At the PET-OMAD-S (machine-learned potential) level, AlB2-type CaSi2 (space group P6/mmm) shows a formation energy of -0.40 eV per atom. Measurements on CaSi2 (C12, R-3m) find a formation enthalpy of -151 kJ/mol (298 K).
At the optPBE-vdW level, PtAuAl (space group Cmmm) ((1+1) SL) shows a formation energy of -0.57 eV per atom.